First-principles data

Within one-shot HSE06 on r²SCAN+rVV10 orbitals and geometries, a substrate-free HfO2 film with a thickness of 8 cation layers, cut parallel to the (011) plane of the polar Pca21 crystal (polar axis along c, 2 H2O adsorbed on each surface per 37 Å² cell) (remark: the same calculation in r2SCAN+rVV10 missed its lab check; includes the effect of the field from its faces' net charge; rough, as the bare film leaves this phase) is found to have a ΔE_ads per H2O vs. the bare slab (exothermic if negative) of -1.093 eV.
a free-standing (101) slab of nonpolar orthorhombic (Pbcn) ZrO2 with 8 cation layers (hkl in the 5.0 × 5.6 × 5.2 Å cell setting, 3 H2O/41 Å² adsorbed on each face) was studied in r²SCAN on r²SCAN+rVV10 geometries (remark: the same calculation in r2SCAN+rVV10 missed its lab check; the Pbcn crystal isn't quite a minimum; rough, as the bare film leaves this phase), where its ΔE_ads per H2O vs. the bare slab (exothermic if negative) equals -1.060 eV.
a free-standing Hf0.5Zr0.5O2 slab (parent phase: tetragonal P42/nmc, orientation: (112), cation layers: 8) (indices based on a 3.6 × 3.6 × 5.2 Å unit cell, layered Hf/Zr ordering, 1 adsorbed H2O per face, 37 Å² surface cell) was studied in LDA on r²SCAN+rVV10 geometries (remark: the same calculation in r2SCAN+rVV10 missed its lab check; it may have no barrier to the lower form; rough, as the bare film leaves this phase; only metastable), where its ΔE_ads per H2O vs. the bare slab (exothermic if negative) equals -2.039 eV.